Simulation summary

Crystal, Space group, System, Method, Calculated energy gap [eV]
SrCaHf2O6, Fm-3m, -, GGA-PBEsol, 3.72
Ga4As3Bi, Pmm2, -, GGA-PBEsol, 0.00
ordered CrSe0.5Te0.5, Amm2, -1.5% (100) biaxial strain, LDA, 0.00
SrCaSTe, R3m, +2% uniaxial strain along [0001], rVV10, 1.37